DFT results

With DFT-r2SCAN, we obtain for CaPb2SnTe3S [Pm] a crystallographic density Dx of 6.357 g cm⁻³, a nearest-neighbor distance averaged over all atoms of 3.012 Å, a lattice parameter a of 7.816 Å, a lattice constant b of 4.445 Å, a unit cell dimension c of 7.841 Å and a β (conventional cell) of 108.7 degrees.
With r2SCAN+D3(BJ), we obtain for a 2D sheet of Zr2TiS6 [C2/m, no. 12] (2 layers thick) an energy of cleavage of 0.38 J/m².